Computed values

## gas-phase reaction of ZrF4 with HN(CH3)2 to form Zr(N(CH3)2)F3 by proton transfer and HF elimination
ωB97M-V//ωB97X-D3(BJ) results
Eckart κ(T) for the highest transition state at T = 100 °C: 1
Eckart κ(T) for the highest transition state at T = 200 °C: 1
Eckart κ(T) for the highest transition state at T = 300 °C: 1
Eckart κ(T) for the highest transition state at T = 400 °C: 1

## the gas-phase silylation WO2Cl2 + SiH2Cl2 → WO2(SiHCl2)Cl + HCl
ωB97M-V//ωB97X-D3(BJ) results
Eckart κ(T) for the highest transition state at T = 100 °C: 1.2
Eckart κ(T) for the highest transition state at T = 200 °C: 1.1
Eckart κ(T) for the highest transition state at T = 300 °C: 1.1
Eckart κ(T) for the highest transition state at T = 400 °C: 1.1

## the gas-phase protolysis Rh(EtCp)(CO)2 + HCl → RhCl(CO)2 + EtCpH, EtCpH: 1-ethylcyclopentadiene
ωB97M-V//ωB97X-D3(BJ) results
Eckart κ(T) for the highest transition state at T = 100 °C: 1
Eckart κ(T) for the highest transition state at T = 200 °C: 1
Eckart κ(T) for the highest transition state at T = 300 °C: 1
Eckart κ(T) for the highest transition state at T = 400 °C: 1

## gas-phase Ir(Me-amd)(CO)2 + HCl → IrCl(CO)2 + HMe-amd, HMe-amd: N,N'-dimethylacetamidine, Me-amd: N,N'-dimethylacetamidinate
ωB97M-V//ωB97X-D3(BJ) results
Eckart κ(T) for the highest transition state at T = 100 °C: 1
Eckart κ(T) for the highest transition state at T = 200 °C: 1
Eckart κ(T) for the highest transition state at T = 300 °C: 1
Eckart κ(T) for the highest transition state at T = 400 °C: 1

## the gas-phase protolysis Pt(CH3)(cod)(OH) + H2O → Pt(cod)(OH)2 + CH4, cod: 1,5-cyclooctadiene
ωB97M-V//ωB97X-D3(BJ) results
Eckart κ(T) for the highest transition state at T = 100 °C: 5.8
Eckart κ(T) for the highest transition state at T = 200 °C: 2.6
Eckart κ(T) for the highest transition state at T = 300 °C: 1.8
Eckart κ(T) for the highest transition state at T = 400 °C: 1.5

## gas-phase protolysis Mo(N(CH3)2)4 + (CH3)2NNH2 → Mo(CH3N(CH3)NH)(N(CH3)2)3 + HN(CH3)2
ωB97M-V//ωB97X-D3(BJ) results
Eckart κ(T) for the highest transition state at T = 100 °C: 2.7
Eckart κ(T) for the highest transition state at T = 200 °C: 1.8
Eckart κ(T) for the highest transition state at T = 300 °C: 1.5
Eckart κ(T) for the highest transition state at T = 400 °C: 1.3

## gas-phase proton-transfer reaction MoCl4 + CH3SH → Mo(CH3S)Cl3 + HCl
ωB97M-V//ωB97X-D3(BJ) results
Eckart κ(T) for the highest transition state at T = 100 °C: 1.4
Eckart κ(T) for the highest transition state at T = 200 °C: 1.3
Eckart κ(T) for the highest transition state at T = 300 °C: 1.2
Eckart κ(T) for the highest transition state at T = 400 °C: 1.1

## vapor-phase oxidative addition reaction between Rh(acac)(CO) and H2S yielding RhH(acac)(SH)(CO), acac: acetylacetonate
ωB97M-V//ωB97X-D3(BJ) results
Eckart κ(T) for the highest transition state at T = 100 °C: 1
Eckart κ(T) for the highest transition state at T = 200 °C: 1
Eckart κ(T) for the highest transition state at T = 300 °C: 1
Eckart κ(T) for the highest transition state at T = 400 °C: 1

## gas-phase ligand exchange AlH(CH3)2 + Si(CH3)3(N(CH3)2) → Al(N(CH3)2)(CH3)2 + SiH(CH3)3
ωB97M-V//ωB97X-D3(BJ) results
Eckart κ(T) for the highest transition state at T = 100 °C: 1
Eckart κ(T) for the highest transition state at T = 200 °C: 1
Eckart κ(T) for the highest transition state at T = 300 °C: 1
Eckart κ(T) for the highest transition state at T = 400 °C: 1

## gas-phase insertion WH2Cp2 + GeH2 → WH(GeH3)Cp2
ωB97M-V//ωB97X-D3(BJ) results
Eckart κ(T) for the highest transition state at T = 100 °C: 1
Eckart κ(T) for the highest transition state at T = 200 °C: 1
Eckart κ(T) for the highest transition state at T = 300 °C: 1
Eckart κ(T) for the highest transition state at T = 400 °C: 1

## gas-phase protonolysis CpIn + N2H4 → In(NH2NH) + CpH
ωB97M-V//ωB97X-D3(BJ) results
Eckart κ(T) for the highest transition state at T = 100 °C: 1
Eckart κ(T) for the highest transition state at T = 200 °C: 1
Eckart κ(T) for the highest transition state at T = 300 °C: 1
Eckart κ(T) for the highest transition state at T = 400 °C: 1

## the gas-phase abstraction Al(CH3CH(CH3)O)(CH3)2 + NH2 → Al(CH3CH(CH3)O)(CH2)(CH3) + NH3
ωB97M-V//ωB97X-D3(BJ) results
Eckart κ(T) for the highest transition state at T = 100 °C: 1
Eckart κ(T) for the highest transition state at T = 200 °C: 1
Eckart κ(T) for the highest transition state at T = 300 °C: 1
Eckart κ(T) for the highest transition state at T = 400 °C: 1

## gas-phase proton-transfer reaction GeH2(OCH3)2 + CH3OH → GeH(OCH3)3 + H2
ωB97M-V//ωB97X-D3(BJ) results
Eckart κ(T) for the highest transition state at T = 100 °C: 3.3
Eckart κ(T) for the highest transition state at T = 200 °C: 2
Eckart κ(T) for the highest transition state at T = 300 °C: 1.6
Eckart κ(T) for the highest transition state at T = 400 °C: 1.4

## gas-phase proton-transfer reaction MoBr4 + HCl → MoBr3Cl + HBr
ωB97M-V//ωB97X-D3(BJ) results
Eckart κ(T) for the highest transition state at T = 100 °C: 1
Eckart κ(T) for the highest transition state at T = 200 °C: 1
Eckart κ(T) for the highest transition state at T = 300 °C: 1
Eckart κ(T) for the highest transition state at T = 400 °C: 1

## gas-phase metathesis of SiH3N(CH3)2 with In(CH3)3 yielding SiH2(CH3)(N(CH3)2) and InH(CH3)2
ωB97M-V//ωB97X-D3(BJ) results
Eckart κ(T) for the highest transition state at T = 100 °C: 1
Eckart κ(T) for the highest transition state at T = 200 °C: 1
Eckart κ(T) for the highest transition state at T = 300 °C: 1
Eckart κ(T) for the highest transition state at T = 400 °C: 1

## the gas-phase ligand exchange SiCl(CH3)3 + SiCl(CH3)3 → SiCl2(CH3)2 + Si(CH3)4
ωB97M-V//ωB97X-D3(BJ) results
Eckart κ(T) for the highest transition state at T = 100 °C: 1
Eckart κ(T) for the highest transition state at T = 200 °C: 1
Eckart κ(T) for the highest transition state at T = 300 °C: 1
Eckart κ(T) for the highest transition state at T = 400 °C: 1

## the gas-phase protolysis SiH2I2 + H2O2 → SiH2IOOH + HI
ωB97M-V//ωB97X-D3(BJ) results
Eckart κ(T) for the highest transition state at T = 100 °C: 1
Eckart κ(T) for the highest transition state at T = 200 °C: 1
Eckart κ(T) for the highest transition state at T = 300 °C: 1
Eckart κ(T) for the highest transition state at T = 400 °C: 1

## homogeneous gas-phase silylation step RhCl3 + SiHCl3 → Rh(SiCl3)Cl2 + HCl
ωB97M-V//ωB97X-D3(BJ) results
Eckart κ(T) for the highest transition state at T = 100 °C: 1
Eckart κ(T) for the highest transition state at T = 200 °C: 1
Eckart κ(T) for the highest transition state at T = 300 °C: 1
Eckart κ(T) for the highest transition state at T = 400 °C: 1

## gas-phase proton-transfer reaction SiF(NH2)3 + NH3 → Si(NH2)4 + HF
ωB97M-V//ωB97X-D3(BJ) results
Eckart κ(T) for the highest transition state at T = 100 °C: 1.1
Eckart κ(T) for the highest transition state at T = 200 °C: 1
Eckart κ(T) for the highest transition state at T = 300 °C: 1
Eckart κ(T) for the highest transition state at T = 400 °C: 1

## gas-phase abstraction reaction of ZrCl4 with GeH3 to give ZrCl3 and GeH3Cl
ωB97M-V//ωB97X-D3(BJ) results
Eckart κ(T) for the highest transition state at T = 100 °C: 1
Eckart κ(T) for the highest transition state at T = 200 °C: 1
Eckart κ(T) for the highest transition state at T = 300 °C: 1
Eckart κ(T) for the highest transition state at T = 400 °C: 1

## vapor-phase conversion of SiCl3CH2CH3 and Zn(C2H5)2 into SiCl2(CH2CH3)2 and Zn(C2H5)Cl by exchange of ligands
ωB97M-V//ωB97X-D3(BJ) results
Eckart κ(T) for the highest transition state at T = 100 °C: 1
Eckart κ(T) for the highest transition state at T = 200 °C: 1
Eckart κ(T) for the highest transition state at T = 300 °C: 1
Eckart κ(T) for the highest transition state at T = 400 °C: 1

## gas-phase oxidative addition Rh(hfac)(CO)2 + N2H4 → Rh(hfac)(NH2)2(CO)2, hfac: hexafluoroacetylacetonate
ωB97M-V//ωB97X-D3(BJ) results
remark: spin-contaminated
Eckart κ(T) for the highest transition state at T = 100 °C: 1.2
Eckart κ(T) for the highest transition state at T = 200 °C: 1.1
Eckart κ(T) for the highest transition state at T = 300 °C: 1.1
Eckart κ(T) for the highest transition state at T = 400 °C: 1.1

## vapor-phase conversion of AlH(CH3)2 and SiH4 into AlH2(CH3) and SiH3CH3 by exchange of ligands
ωB97M-V//ωB97X-D3(BJ) results
Eckart κ(T) for the highest transition state at T = 100 °C: 1.1
Eckart κ(T) for the highest transition state at T = 200 °C: 1.1
Eckart κ(T) for the highest transition state at T = 300 °C: 1
Eckart κ(T) for the highest transition state at T = 400 °C: 1

## gas-phase reaction Mo(CO)5 + Si(OH)3(Si(OH)3) → Mo(Si(OH)3)2(CO)5, second reactant: a molecular model of an oxygen vacancy, which is an Si-Si bond; surface modeled: silica
ωB97M-V//ωB97X-D3(BJ) (ωB97X-V for some structures) results
Eckart κ(T) for the highest transition state at T = 100 °C: 1
Eckart κ(T) for the highest transition state at T = 200 °C: 1
Eckart κ(T) for the highest transition state at T = 300 °C: 1
Eckart κ(T) for the highest transition state at T = 400 °C: 1